Simulation summary

| Crystal | Space group | Theory | D(E) averaged from about 0.2 eV below to about 0.2 eV above E<sub>F</sub> [states/eV per atom] | Fermi-surface average of v<sub>F</sub> [10⁵ m/s] |
|---|---|---|---|---|
| VTa<sub>3</sub> | P4/mmm | BLYP | 1.684 | 4.102 |